Calculated properties

bare Ru(0001), gain peak (mostly the rock of CH3 bonded to C) in the infrared difference spectrum (after less before, reacting groups only, field normal to the surface, 20 cm-1 line width) of the step SiH3(NiPr2) → SiH3* + NiPr2*, 1.0 nm² cell / r2SCAN+rVV10 (remark: such values missed their lab check in r2SCAN+rVV10; the product may have lower forms) / harmonic frequency 1132 cm⁻¹
fivefold site on the (01-12) surface of GaF3, reaction Ga* + 3 F* + SiBr4(g) → Ga vacancy + GaF2Br(g) + SiFBr3(g) at a top Ga atom (originally bonded to 5 F), simulation cell with a 2.01 nm² cross-section parallel to the surface / HSE06-D3(BJ)//r2SCAN+rVV10 (remark: r2SCAN+rVV10 missed its lab check on which materials etch) / overall reaction energy per atom removed 3.19 eV
ordered Hf0.5Zr0.5O2 (space group Pc, #7), S substitutional on O, 2Hf+2Zr-coordinated O site (mean 2.19 Å), net spin polarization 1 μB in the +5 charge state and 0 μB in the +4 charge state, +4 state taken in its metastable configuration / HSE06 (remark: it has rearranged away from the named sites; one charge is never the lowest (negative U); an unsure charge correction; one vibration describes it poorly; a lower structure may be missing; such values missed their lab check) / Huang–Rhys factor S for relaxation in charge state +5 from the geometry of charge state +4 41 / accepting-mode phonon energy ħΩ for charge state +5, along the +5/+4 configuration coordinate 34 meV / Huang–Rhys factor S for relaxation in charge state +4 from the geometry of charge state +5 63 / accepting-mode phonon energy ħΩ for charge state +4, along the +5/+4 configuration coordinate 34 meV / emission FWHM at 0 K for electron capture in charge state +5 0.44 eV
argutite (germanium oxide), Gd substitutional on Ge / r2SCAN with HSE06 band edges + a polaron self-interaction correction (remark: this method missed its lab check on levels) / no-phonon line energy for electron trapping by the defect in charge state 0 2.91 eV / lattice reorganization energy λ (e⁻ capture, initial q = 0) 1.10 eV / ⟨ħω⟩ (e⁻ capture, initial q = 0) 63 meV / lower limit on the Huang–Rhys factor for electron capture by a center of charge 0 17.6 / classical CC-diagram barrier to nonradiative electron trapping by a defect of charge 0 0.74 eV / emission FWHM at 300 K for electron capture in charge state 0 0.68 eV
Si(111), with one H on each top Si atom, then modified (H replaced by Br: 2.6 per nm²), recoil ejection of SiBr from the surface, kick along the outward normal to the group SiBr as a whole, which has 3 Si-Si bonds to the surface and whose Si lies 2.25 Å below the highest atom, 1.15 nm² cell at 0 K / PBEsol on r2SCAN geometries (remark: the same calculation in r2SCAN missed its lab check on differences between elements' cohesive energies) / neutral SiBr removal energy at frozen geometry 6.13 eV
am-SiO2 with 4.1 F per nm² of surface, ligand transfer F* + GaCl3 → Cl* + GaFCl2, which hands Cl to a top Si atom (originally bonded to 3 O and 1 F), simulation cell with a 1.45 nm² cross-section parallel to the surface / transition-state theory on ωB97M-V//r2SCAN+rVV10 (remark: r2SCAN+rVV10 missed its lab check on barriers; one patch of a glass that a learned potential made; the products lie above the transition state; the surface is metastable, as it has a lower form) / log10 of the reaction rate per free site (s⁻¹) from the gas at 1 Torr and 150 °C -6.9 / log10 of the reaction rate per free site (s⁻¹) from the gas at 1 Torr and 250 °C -5.5 / log10 of the reaction rate per free site (s⁻¹) from the gas at 1 Torr and 350 °C -4.5 / log10 of the rate constant (s⁻¹) from the adsorbed state at 150 °C -3.4 / log10 of the rate constant (s⁻¹) from the adsorbed state at 250 °C -0.5 / log10 of the rate constant (s⁻¹) from the adsorbed state at 350 °C 1.5
SiF3CH3* → SiF2CH3* + F* step on ZrSi2(021) with Si termination and axes c < a < b / harmonic transition-state theory on RPBE//rev-vdW-DF2 (remark: DFT didn't follow the whole path) / log10 of the reverse rate constant in s⁻¹ at 300 °C, per site at unit coverages 3.3 / log10 of the reaction probability per gas-surface collision at 300 °C -11.9
the reaction HCl* → Cl* + H* on Si-terminated TaSi2(10-12) precovered with 9.2 Cl per nm², 1.53 nm² cell / harmonic transition-state theory on optB88-vdW//rev-vdW-DF2 (remark: the same calculation in rev-vdW-DF2 missed its lab check on clean surfaces' barriers; the surface itself rearranges; the layer has a lower arrangement that the search missed; the layer rearranges into a higher form than its reference, and a lower one may exist; may include a further rebuilding of the surface; the layer is metastable) / log₁₀ of the forward rate constant kf (s⁻¹) at 200 °C -3.0 / log₁₀ of the forward rate constant kf (s⁻¹) at 300 °C -0.5 / log₁₀ of the forward rate constant kf (s⁻¹) at 400 °C 1.3